Simulation summary

DFT (r2SCAN) gives V_O with added H near the a-La2O3/a-SiO2 interface (a-La2O3 side of interface 1, d = 0.5 Å) (remark: one site in one model; the defect moves or rebonds away from this site; a lower state of another sort isn't counted; a lower structure may be missing; the passivant doesn't stay bonded at the defect; a nearby site is lower; includes a wider rearrangement of the stack; an unsure charge correction; not checked against measurements) an EB, positive when bound, relative to interstitial H 3.5 Å deep in amorphous SiO2, EF = E_VBM of amorphous La2O3 of 0.76 eV.